Computed values

Within G0W0@ωB97X-D3(BJ)//ωB97X-D3(BJ), gaseous Htriaz (name: 1,3-diisopropyltriazene) (remark: not checked against measurements) is found to have a vertical ionization energy from occupied level 21 (counted from the HOMO, degenerate levels as one) of 32.1 eV.
Manganese at the zinc position (Mn_Zn) in wurtzite ZnO (space group P6_3mc) (charge state +1, 4 unpaired electrons, free-carrier scattering neglected, defect concentration 1 × 10²⁰ cm⁻³, directionally averaged) was studied in HSE06 (partly with r²SCAN force constants) + T-matrix and Boltzmann transport (remark: the same calculation in r2SCAN missed its lab check on dopants that give free carriers; the defect's scattering is probably a little low; leaves out scattering by the defect's spin or reorientation; from a small supercell, whose images affect the defect strongly), where its κ_L reduction at room temperature equals 29 % and its added lattice thermal resistivity Δ(1/κ_L) at room temperature equals 7.6 m K/kW.
Within r²SCAN ΔSCF on r²SCAN+rVV10 geometries, a C atom (in CO; bonded to O, and to 2 Si of the surface) of reacted CO (inserted into a surface Si-Si bond) on bare Si(111), with adatoms and rest atoms (2×2) (coverage 0.65 per nm²) (remark: not checked against measurements; the real surface's full reconstruction is left out; other products may be lower; less sure, as electrons probably drifted into a level that the hole pulls down) is found to have a C 1s XPS chemical shift referenced to the C atom bonded to O in the free CO molecule of -5.93 eV and a C 1s BE shift due to final-state effects, referenced to C bound to O in CO vapor of -5.89 eV.
An O atom (bonded to 2 In and 2 Zn at 1.91 to 2.34 Å) in non-crystalline In-Zn oxide of metal composition In:Zn = 5:1 (quenched, defect-free, sample ID 5) was studied in LAK on r²SCAN geometries (remark: such values missed their lab check; a learned potential made the glass), where its ¹⁷O QCC (C_Q) equals 1.01 MHz.